First-principles data

Crystal; Symmetry; Case; Theory; Result
L21 Zn2AuAg; -; relaxed using the r2SCAN functional; HSE06; "ballistic conductance per area (across the (001) plane) 0.886 ×10¹⁵ S/m²; ballistic conductance per area (across the (110) plane) 0.866 ×10¹⁵ S/m²; ballistic conductance per area (across the (111) plane) 0.899 ×10¹⁵ S/m²"
NiTaP2; Pnma; geometry optimized at the r²SCAN level, axis convention b < a < c; LAK; "ballistic conductance per area (across the (001) plane) 0.230 ×10¹⁵ S/m²; ballistic conductance per area (across the (100) plane) 0.319 ×10¹⁵ S/m²; ballistic conductance per area (across the (010) plane) 0.296 ×10¹⁵ S/m²; ballistic conductance per area (across the (110) plane) 0.304 ×10¹⁵ S/m²; ballistic conductance per area (across the (101) plane) 0.313 ×10¹⁵ S/m²; ballistic conductance per area (across the (011) plane) 0.294 ×10¹⁵ S/m²"
CdPt5As; P4/mmm; relaxed using the r2SCAN functional; PBEsol; "ballistic conductance per area (across the (001) plane) 0.486 ×10¹⁵ S/m²; ballistic conductance per area (across the (100) plane) 0.483 ×10¹⁵ S/m²; ballistic conductance per area (across the (110) plane) 0.486 ×10¹⁵ S/m²; ballistic conductance per area (across the (101) plane) 0.503 ×10¹⁵ S/m²; ballistic conductance per area (across the (111) plane) 0.499 ×10¹⁵ S/m²"
eta-Sn4Au; Ccce; r2SCAN-optimized geometry with lattice parameters c < a < b; r2SCAN; "ballistic conductance per area (across the (001) plane) 0.495 ×10¹⁵ S/m²; ballistic conductance per area (across the (100) plane) 0.550 ×10¹⁵ S/m²; ballistic conductance per area (across the (010) plane) 0.499 ×10¹⁵ S/m²; ballistic conductance per area (across the (110) plane) 0.554 ×10¹⁵ S/m²; ballistic conductance per area (across the (101) plane) 0.524 ×10¹⁵ S/m²; ballistic conductance per area (across the (011) plane) 0.507 ×10¹⁵ S/m²"